First-principles data

Compound  Symmetry  Case  Theory  Remark  Result
beryllium telluride  F-43m, No. 216  (111)-oriented surface, 19.6 Å slab with stepped termination, surface cell a = 8.01 Å, b = 8.01 Å, γ = 60°, one of its two surfaces, Te site at depth 0.12 Å from the outermost atom  r²SCAN  may depend on the slab's thickness  net Bader charge -1.54 e; nearest Te–Be separation 2.448 angstrom
titanium dioxide  P4₂/mnm, No. 136  (101)-oriented surface, rutile-type structure, 17.4 Å slab, cut between atomic planes 0.97 Å apart, with O outermost on both sides, reconstructed in a cell of 5.46 × 9.19 Å, for the Ti atom 0.95 Å below the outermost atom  r²SCAN  may depend on the slab's thickness  net Bader charge 2.27 e; nearest Ti–O separation 1.778 angstrom
strontium oxide  Fm-3m, No. 225  (210)-oriented surface, 16.2 Å slab cut with a step profile, in-plane cell lengths 5.16 and 11.54 Å, O lying 1.11 Å inward of the outermost atom  r²SCAN  may depend on the slab's thickness  net Bader charge -1.53 e; nearest O–Sr separation 2.42 angstrom
BN  P63/mmc  (10-10) surface, layered hexagonal structure, 17.3 Å slab, cut between atomic planes 1.44 Å apart, with B and N outermost on both sides, reconstructed in a cell of 2.50 × 13.05 Å, for the outermost N atom  r2SCAN+rVV10  the clean faces are a reconstruction, which may need heat to form; may depend on the slab's thickness; the slab may have begun to change phase, so it may depend on the thickness  net Bader charge -2.26 e; nearest N–B separation 1.453 angstrom